Ba5Al5Pb (P-6m2) | r2SCAN+rVV10 | DOS within ~0.4 eV of EF 0.394 states/eV per atom
MgAlB₄ (Immm, #71), neutral B monovacancy, 24-atom host supercell | r²SCAN | DOS within ~0.4 eV of EF 0.143 states/eV per atom
B2 RuSi, neutral Ru monovacancy, 32-atom host supercell | WC | DOS within ~0.4 eV of EF 0.213 states/eV per atom
FeB-type TiSi (Pnma, #62) | optB86b-vdW | DOS within ~0.4 eV of EF 0.419 states/eV per atom
C15 MgZn2 (Fd-3m) | PBEsol | DOS within ~0.4 eV of EF 0.270 states/eV per atom
Ba₄Zr₂TiNbO₁₂ (I4/mmm, #139) | PBEsol (remark: doubtful) | DOS within ~0.4 eV of EF 0.173 states/eV per atom
HfWN (P31m, #157) | WC | DOS within ~0.4 eV of EF 0.310 states/eV per atom
LaGa₂ (P6/mmm, #191), neutral Ga monovacancy, 24-atom host supercell | r2SCAN+D4 | DOS within ~0.4 eV of EF 0.568 states/eV per atom
HfSe₂, P replacing Se in a sheet, 3.12% P substitution | PBE | DOS within ~0.4 eV of EF 0.166 states/eV per atom
HfTaC₂ (P4/mmm, #123), F replacing C (next to 2 Hf and 4 Ta), 1 out of 16 | r²SCAN | DOS within ~0.4 eV of EF 0.267 states/eV per atom
Sr2HgBi2 (Ibam) | revTPSS | DOS within ~0.4 eV of EF 0.216 states/eV per atom
ordered NbAs₀.₅P₀.₅ (Imm2, #44), Ge replacing As, 20% Ge substitution | PW91 (remark: doubtful) | DOS within ~0.4 eV of EF 0.358 states/eV per atom
TaSiC2 (R3m), neutral Si vacancy, 28-atom cell | optB86b-vdW | DOS within ~0.4 eV of EF 0.277 states/eV per atom
α-Ge, neutral interstitial H, 54-atom host supercell | PW91 (remark: doubtful) | DOS within ~0.4 eV of EF 0.068 states/eV per atom
ordered W₀.₅Mo₀.₅N (P6̄m2, #187), O replacing N, doped with 25% oxygen and biaxially strained by +1% in the (0001) plane | r²SCAN | DOS within ~0.4 eV of EF 0.555 states/eV per atom
Ta₃In₅ (Im3̄m, #229) | PBEsol | DOS within ~0.4 eV of EF 0.841 states/eV per atom
cubic LuCu₅ | PBE+D3 | DOS within ~0.4 eV of EF 0.485 states/eV per atom
AlIn (P4/mmm) | PBE | DOS within ~0.4 eV of EF 0.437 states/eV per atom
Ru (Fm-3m), Zn substituting for Ru, 1 in 27 | PBE | DOS within ~0.4 eV of EF 0.995 states/eV per atom
Ti₂NbN₃ (I4/mmm, #139) | PBEsol | DOS within ~0.4 eV of EF 0.423 states/eV per atom
W2Zr2S6TeSe, sheet | PBE | DOS within ~0.4 eV of EF 0.514 states/eV per atom
Ag₃Cu₂AuIn₂ (Pmm2, #25) | optB88-vdW | DOS within ~0.4 eV of EF 0.297 states/eV per atom | ΔH_mix relative to Ag₃Cu₃In₂ (Pmm2) and Ag₃Au₃In₂ (Pmm2) -3.578 meV/atom
MnFePtNi₉ (Amm2, #38) | PBEsol | DOS within ~0.4 eV of EF 1.169 states/eV per atom | spin polarization around the Fermi energy -33.92 % | largest on-site spin moment 3.194 μB | ΔH_mix relative to Mn₂PtNi₉ (Cmmm) and Fe₂PtNi₉ (Cmmm) 0.225 meV/atom
Sr₂RuSnO₆ (I4/m, #87) | PBE | DOS within ~0.4 eV of EF 0.349 states/eV per atom | spin polarization around the Fermi energy -85.72 % | largest on-site spin moment 1.347 μB